Calculated properties

- gas-phase dissociative electron attachment e⁻ + Si(NMe2)(OEt) → Si(OEt) + NMe2⁻: CCSD(T)//ωB97X-D3(BJ) (remark: not checked against measurements) thermochemical onset at 0 K 3.50 eV
- gas-phase dissociative electron attachment e⁻ + Se(NMe2)(OH) → Se(OH) + NMe2⁻: ωB97M-V//ωB97X-D3(BJ) (remark: not checked against measurements) thermochemical onset at 0 K 1.75 eV
- the gas-phase dissociative electron attachment e⁻ + RuCl2(NH2) → RuCl2 + NH2⁻: r2SCAN-D4//ωB97X-D3(BJ) (remark: not checked against measurements) thermochemical onset at 0 K 1.75 eV
- gas-phase dissociative electron attachment e⁻ + AlH(NMe2)2 → Al(NMe2)2 + H⁻: ωB97M-V//ωB97X-D3(BJ) (remark: not checked against measurements) thermochemical onset at 0 K 3.05 eV
- the gas-phase dissociative electron attachment e⁻ + ZnCl(NSi2H6) → ZnCl + NSi2H6⁻: CCSD(T)//ωB97X-D3(BJ) (remark: not checked against measurements) thermochemical onset at 0 K 1.10 eV
- gas-phase dissociative ionization e⁻ + SiBr(OMe)3 → SiBr(OMe)2 + OCH3⁺ (rearranged) + 2 e⁻: r2SCAN-D4//ωB97X-D3(BJ) (remark: not checked against measurements) thermochemical onset at 0 K 12.26 eV
- reaction GeCl₂I(g) + e⁻ → GeClI(g) + Cl⁻(g): CCSD(T)//ωB97X-D3(BJ) (remark: not checked against measurements) thermochemical onset at 0 K -1.48 eV
- the gas-phase ion-pair formation e⁻ + ReS3 → ReS2⁺ + S⁻ + e⁻: B2GP-PLYP-D3(BJ)//ωB97X-D3(BJ) (remark: not checked against measurements; spin-contaminated; a ground state's spin is unsure) thermochemical onset at 0 K 11.46 eV
- polar dissociation of an isolated TiHF₂ molecule to TiHF⁺ and F⁻ by electron impact: B2GP-PLYP-D3(BJ)//ωB97X-D3(BJ) (remark: not checked against measurements) thermochemical onset at 0 K 10.67 eV
- gas-phase electron–RuCl₂(CO)₄ collision process yielding the RuCl(CO)₄⁺ fragment ion, a neutral Cl atom and 2 free electrons: PBE0-D3(BJ)//ωB97X-D3(BJ) (remark: not checked against measurements) thermochemical onset at 0 K 10.69 eV
- gas-phase dissociative ionization e⁻ + SiH(NMe2)2 → SiH(NMe2)⁺ + NMe2 + 2 e⁻: ωB97M-V//ωB97X-D3(BJ) (remark: not checked against measurements) thermochemical onset at 0 K 10.17 eV
- the gas-phase ion-pair formation e⁻ + Si3Cl8 → Si(SiCl3)Cl2⁺ + SiCl3⁻ + e⁻, parent molecule: octachlorotrisilane: PBE0-D3(BJ)//ωB97X-D3(BJ) (remark: not checked against measurements) thermochemical onset at 0 K 7.93 eV
- the gas-phase dissociative ionization e⁻ + TaO2Br → TaOBr⁺ + O + 2 e⁻: r2SCAN-D4//ωB97X-D3(BJ) (remark: not checked against measurements) thermochemical onset at 0 K 14.87 eV
- the gas-phase dissociative electron attachment e⁻ + GaMe(OiPr) → Ga(OiPr) + CH3⁻: CCSD(T)//ωB97X-D3(BJ) (remark: not checked against measurements) thermochemical onset at 0 K 0.80 eV
- reaction HOI(g) + e⁻ → IO(g) + H⁻(g): B2GP-PLYP-D3(BJ)//ωB97X-D3(BJ) (remark: not checked against measurements) thermochemical onset at 0 K 3.64 eV
- the gas-phase dissociative electron attachment e⁻ + GeMeF2 → GeF2 + CH3⁻: r2SCAN-D4//ωB97X-D3(BJ) (remark: not checked against measurements) thermochemical onset at 0 K 1.15 eV
- gas-phase dissociative ionization e⁻ + MoMe6 → MoMe5⁺ (rearranged) + CH3 + 2 e⁻: PBE0-D3(BJ)//ωB97X-D3(BJ) (remark: not checked against measurements) thermochemical onset at 0 K 7.23 eV
- the gas-phase dissociative electron attachment e⁻ + GeH(NH2)2 → Ge(NH2)2 + H⁻: PBE0-D3(BJ)//ωB97X-D3(BJ) (remark: not checked against measurements) thermochemical onset at 0 K 0.62 eV
- polar dissociation of an isolated HNiPr₂ molecule to (CH₃)₂CHNHC(CH₃)₂⁺ and H⁻ by electron impact, parent molecule: diisopropylamine: PBE0-D3(BJ)//ωB97X-D3(BJ) (remark: not checked against measurements) thermochemical onset at 0 K 7.87 eV
- the gas-phase dissociative ionization e⁻ + nPrCHO → CH3CH2CH2CO⁺ + H + 2 e⁻, parent molecule: butanal: ωB97M-V//ωB97X-D3(BJ) thermochemical onset at 0 K 10.34 eV
- gas-phase dissociative attachment (e + MoF₃(NH₂) → NH₂ + MoF₃⁻): B2GP-PLYP-D3(BJ)//ωB97X-D3(BJ) (remark: not checked against measurements; a ground state's spin is unsure) thermochemical onset at 0 K 1.70 eV
- gas-phase electron–FeO₂ collision process yielding the FeO⁺ fragment ion, a neutral O atom and 2 free electrons: r2SCAN-D4//ωB97X-D3(BJ) (remark: not checked against measurements; a ground state's spin is unsure) thermochemical onset at 0 K 13.30 eV
- gas-phase dissociative ionization e⁻ + BMe2(OiPr) → BMe2⁺ + OiPr + 2 e⁻: PBE0-D3(BJ)//ωB97X-D3(BJ) (remark: not checked against measurements) thermochemical onset at 0 K 11.74 eV
- the gas-phase ion-pair formation e⁻ + NbH3 → NbH2⁺ (rearranged) + H⁻ + e⁻: PBE0-D3(BJ)//ωB97X-D3(BJ) (remark: not checked against measurements; a structure keeps a stray imaginary mode) thermochemical onset at 0 K 9.11 eV
- gas-phase electron–RuH₂Cl₂ collision process yielding the RuHCl₂⁺ fragment ion, a neutral H atom and 2 free electrons: r2SCAN-D4//ωB97X-D3(BJ) (remark: not checked against measurements) thermochemical onset at 0 K 11.99 eV
- ionizing collision of an electron with a free SeO₂F molecule producing SeO₂ + F⁺ + 2e: r2SCAN-D4//ωB97X-D3(BJ) (remark: not checked against measurements) thermochemical onset at 0 K 19.59 eV
- reaction Co(SiH₃)(CO)₄(g) + e⁻ → Co(SiH₃)(CO)₃(g) + CO⁺(g) + 2e⁻: B2GP-PLYP-D3(BJ)//ωB97X-D3(BJ) (remark: not checked against measurements) thermochemical onset at 0 K 16.07 eV
- gas-phase DEA reaction WOF + e⁻ → WO⁻ + F: PBE0-D3(BJ)//ωB97X-D3(BJ) (remark: not checked against measurements) thermochemical onset at 0 K 4.93 eV
- gas-phase dissociative ionization e⁻ + MoF5(SMe) → MoF4(SMe) + F⁺ + 2 e⁻: PBE0-D3(BJ)//ωB97X-D3(BJ) (remark: not checked against measurements) thermochemical onset at 0 K 20.42 eV
- gas-phase dissociative ionization e⁻ + SiMeI → SiMe + I⁺ + 2 e⁻: PBE0-D3(BJ)//ωB97X-D3(BJ) (remark: not checked against measurements) thermochemical onset at 0 K 13.47 eV
- the gas-phase dissociative ionization e⁻ + SiH2(NCMe) → SiH2 + MeCN⁺ + 2 e⁻, NCMe: acetonitrile: r2SCAN-D4//ωB97X-D3(BJ) (remark: not checked against measurements) thermochemical onset at 0 K 12.83 eV
- the gas-phase dissociative electron attachment e⁻ + ZnEtBr → ZnBr + C2H5⁻: CCSD(T)//ωB97X-D3(BJ) (remark: not checked against measurements) thermochemical onset at 0 K 3.26 eV